Simulation summary

CsScSe2 (P-3m1) by QSGW → calculated energy band gap 3.22 eV